- one Si atom on free-standing monolayer h-BN with a single B vacancy whose 3 rim atoms are replaced by O: rev-vdW-DF2 on r2SCAN+rVV10 geometries (remark: r2SCAN+rVV10 missed the one such barrier measured; bonds of the sheet break open; partly strain, at r2SCAN+rVV10's lattice constant) energy of the penetration transition state with respect to the isolated atom 1.06 eV, energy at the transition state for passing through, with respect to adsorption on the pristine sheet 1.83 eV
- one P atom on free-standing pristine monolayer 1H-WSe2: r2SCAN+rVV10 (remark: r2SCAN+rVV10 missed the one such barrier measured; bonds of the sheet break open) energy of the penetration transition state with respect to the isolated atom 1.67 eV
- one Pt atom on free-standing pristine monolayer 1H-WSe2, at 4% biaxial tension: r2SCAN+rVV10 (remark: this method missed its lab check; the top is a crossing of two electronic states) transition-state energy relative to the isolated atom, for passage through the sheet -2.04 eV, relative energy of the pass-through transition state (zero: Pt atom in its bulk) 4.07 eV
- Cd/InSe monolayer with one upper-face Se monovacancy (one Cd atom, no substrate): rev-vdW-DF2 on r2SCAN+rVV10 geometries (remark: the same calculation in r2SCAN+rVV10 missed its lab check) transition-state energy relative to the isolated atom, for passage through the sheet 1.05 eV, ETS for penetration vs. adatom on the pristine sheet 1.20 eV
- one Re atom on free-standing monolayer h-BN with a four-atom hole (one N and its three neighbours) whose 6 rim atoms each carry one H: RPBE on r2SCAN+rVV10 geometries (remark: the same calculation in r2SCAN+rVV10 missed its lab check) transition-state energy relative to the isolated atom, for passage through the sheet 1.72 eV, ETS for penetration vs. adatom on the pristine sheet 1.55 eV
- one V atom on suspended single-layer 1H-MoSe₂ with a vacancy cluster of one Mo plus its six nearest-neighbour Se atoms: RPBE on r2SCAN+rVV10 geometries (remark: the same calculation in r2SCAN+rVV10 missed its lab check; the top is a crossing of two electronic states; includes a lasting relaxation of the sheet; the empty opening is metastable) transition-state energy relative to the isolated atom, for passage through the sheet -5.57 eV, ETS for penetration vs. adatom on the pristine sheet -4.02 eV
- one F atom on freestanding graphene with a di-vacancy: r2SCAN+rVV10 (remark: not checked against measurements; roughly relaxed, and needn't be a minimum or a saddle) energy relative to the isolated atom, pinned at the widest channel's narrowest point -0.43 eV
- isolated N atom on free-standing 1L h-BN with a hexagonal six-atom pore whose 6 rim atoms are each bonded to one H: r2SCAN+rVV10 (remark: r2SCAN+rVV10 missed the one such barrier measured; changing places with one of the sheet's atoms may be far easier) energy of the penetration transition state with respect to the isolated atom 0.56 eV, through-sheet TS energy relative to ½ N₂ 5.34 eV, energy at the transition state for passing through, with respect to adsorption on the pristine sheet 0.74 eV
- one Cs atom on free-standing monolayer 1T-PtSe2 with one Pt vacancy: HSE06+rVV10 on r2SCAN+rVV10 geometries (remark: the same calculation in r2SCAN+rVV10 missed its lab check) transition-state energy relative to the isolated atom, for passage through the sheet -0.68 eV, ETS for penetration vs. adatom on the pristine sheet 1.46 eV
- one Ta atom on free-standing pristine monolayer 1H-MoS₂, at 2% biaxial tension: r2SCAN+rVV10 (remark: this method missed its lab check) transition-state energy relative to the isolated atom, for passage through the sheet -2.97 eV, relative energy of the pass-through transition state (zero: Ta atom in its bulk) 5.34 eV
- one C atom on free-standing graphene with a divacancy whose 4 rim atoms are replaced by N and O in turn: HSE06-D3(BJ) on r2SCAN+rVV10 geometries (remark: r2SCAN+rVV10 missed the one such barrier measured; changing places with one of the sheet's atoms may be far easier; partly strain, at r2SCAN+rVV10's lattice constant) energy of the penetration transition state with respect to the isolated atom -2.09 eV, energy at the transition state for passing through, with respect to adsorption on the pristine sheet -1.12 eV
- one Zr atom on free-standing monolayer 1H-MoS2 with Re in place of one Mo: r2SCAN+rVV10 (remark: this method missed its lab check) transition-state energy relative to the isolated atom, for passage through the sheet -1.60 eV, relative energy of the pass-through transition state (zero: Zr atom in its bulk) 4.36 eV, ETS for penetration vs. adatom on the pristine sheet 1.36 eV
- Cs/InSe monolayer with one upper-face Se monovacancy (one Cs atom, no substrate): rev-vdW-DF2 on r2SCAN+rVV10 geometries (remark: the same calculation in r2SCAN+rVV10 missed its lab check; may not be converged) transition-state energy relative to the isolated atom, for passage through the sheet 0.73 eV, ETS for penetration vs. adatom on the pristine sheet 2.65 eV